First-principles data

| Formula | Theory | Remark | Nearest Cu neighbor distance in the transition-state geometry of the most favorable hop [Å] | Transition-state height above the clean surface's topmost atom, for the lowest-barrier hop [Å] | net Bader charge at the saddle point of the lowest-energy hopping path [e] | Magnitude of the adatom's Hirshfeld spin moment at the transition state of the lowest-barrier hop [μ_B] |
|---|---|---|---|---|---|---|
| a single Ru adatom on Cu(100) with Zn in a quarter of its top layer | r2SCAN+rVV10 | the added element's arrangement is assumed | 2.34 | 1.79 | 0.01 | 2.61 |